Computed values

Q: What does r2SCAN give for Al3InSnO8 (Cm)?
A: The energy of formation is -2.6 eV/atom.

Q: What does rVV10 give for PtTiTe3S (P3m1)?
A: The energy of formation is -0.6 eV/atom.

Task: estimate the LDA result for SiC3 (P31m).
Answer: energy of mixing from Si and C in the P63/mmc structure 269.7 meV/atom

Task: estimate the r²SCAN+D3(BJ) result for ZrTaSnS6 (P3m1).
Answer: volume 22 Å³/atom

Task: estimate the SOGGA result for LaZnIn2 (C2/m).
Answer: volume 24 Å³/atom

Q: What does PBEsol give for In5GaN6 (P2/m)?
A: The density of states within about 0.4 eV of the Fermi level is 0.170 states/eV per atom, the shear modulus (Hill average) is 89.12 GPa, the Young's modulus (Hill average) is 229.8 GPa, the Poisson's ratio (Hill average) is 0.289, the longitudinal speed of sound in a polycrystal is 5.998 km/s and the transverse speed of sound in a polycrystal is 3.266 km/s.

Q: What does r²SCAN+D3(BJ) give for SrMg2Se3 (Immm)?
A: The hole mass (harmonic mean over directions) is 0.428 m_e.

Task: estimate the PBEsol result for AlAsTe2 (R3m).
Answer: energy of formation 0.0 eV/atom

Task: estimate the r2SCAN result for MnAu2Ga (Fm-3m) (+1.2% uniaxial strain along [110]).
Answer: density of states within about 0.2 eV of the Fermi level 0.362 states/eV per atom, mean Fermi velocity 9.329 10⁵ m/s, spin polarisation near the Fermi level -21.77 % and largest spin moment on one atom 4.235 μB

Task: estimate the r2SCAN result for AlSb (F-43m) (+1.5% biaxial strain in the (110) plane, other dimensions held).
Answer: static permittivity 12
Experimentally, unstrained AlSb (zincblende, F-43m) has a static permittivity of 11.

Task: estimate the PBEsol result for RuGe2 (C2/m) (at 15 GPa).
Answer: lowest optical phonon at the zone centre (negative if imaginary) 138.3 cm⁻¹

Task: estimate the PET-MAD-S 1.6 (machine-learned potential) result for ordered KNa0.5Li0.5Se (P-4m2).
Answer: volume 27 Å³/atom

Q: What does rVV10 give for La2CuZn (R3m)?
A: The elastic constant C13 is 17.59 GPa, the elastic constant C33 is 29.91 GPa, the elastic constant C44 is 16.43 GPa, the Poisson's ratio (Hill average) is 0.241, the longitudinal speed of sound in a polycrystal is 2.967 km/s and the transverse speed of sound in a polycrystal is 1.732 km/s.

Q: What does HSE06 give for Ru5Ge (P2/m) (+1% uniaxial strain along [010])?
A: The lowest optical phonon at the zone centre (negative if imaginary) is 11.23 cm⁻¹.

Task: estimate the LDA result for ScIrCo4 (F-43m).
Answer: net moment 1.1 μB/atom

Task: estimate the LDA result for Mg3Zn3S2Se4 (Cm).
Answer: computed smallest direct gap 1.718 eV

Q: What does r2SCAN give for ZnAl2SeTe3 (P1) (-2.25% uniaxial strain along [001], other dimensions held)?
A: The mean distance to the nearest neighbour is 2.510 Å, the shortest distance from Te to its first shell of neighbours is 2.603 Å and the longest distance from Te to its first shell of neighbours is 2.645 Å.

Q: What does r2SCAN give for ordered CsCuTe0.25Se0.75 (Cm)?
A: The mean electron mass is 0.37 m_e.

Task: estimate the TM result for Cs2AcLaSe4 (P2/m).
Answer: volume 37 Å³/atom

Q: What does HISS give for Al4CO4 (aluminum tetraoxycarbide) (I-4)?
A: The elastic Debye temperature is 729.8 K.

Q: What does MS1 give for SrAlAuS3 (Cmcm)?
A: The mean electron mass is 0.47 m_e.

Task: estimate the PET-OMAD-S (machine-learned potential) result for RbCaSbI6 (P312) (+1.5% biaxial strain in the (0001) plane) (remark: without LO-TO splitting).
Answer: top optical phonon 178 cm-1

Task: estimate the LDA result for Sc4SSeTe4 (Pm) (remark: doubtful).
Answer: mean electron mass 0.45 m_e

Task: estimate the LDA result for Rb4AuBr2Cl (P2/m).
Answer: computed band gap 3.3 eV